Calculated properties

[r2SCAN meta-GGA] Al3Ga2NiY3 (P-62m, #189): ρλ figure of merit along the worst transport axis = 35.1 ×10⁻¹⁶ Ω m²
[r2SCAN meta-GGA] Y2MnC4 (P-1): ρλ figure of merit along the worst transport axis = 50.2 ×10⁻¹⁶ Ω m²
[r2SCAN meta-GGA] Al2Ca4N (I41/amd, #141): ρλ figure of merit along the worst transport axis = 103 ×10⁻¹⁶ Ω m²
[r2SCAN meta-GGA] In3Cu8Zr (R3m, #160): ρλ figure of merit along the worst transport axis = 24.4 ×10⁻¹⁶ Ω m²
[r2SCAN meta-GGA] RuHf3N (Cmcm, #63): ρλ figure of merit along the worst transport axis = 34.3 ×10⁻¹⁶ Ω m²
[r2SCAN meta-GGA] FeRh4Al5 (P4/mmm): ρλ figure of merit along the worst transport axis = 30.7 ×10⁻¹⁶ Ω m²
[r2SCAN meta-GGA] InCuY2 (P4/mmm, #123): ρλ figure of merit along the worst transport axis = 17.2 ×10⁻¹⁶ Ω m²
[r2SCAN meta-GGA] Ti3ZrMgS8 (R-3m, #166): ρλ figure of merit along the worst transport axis = 132 ×10⁻¹⁶ Ω m²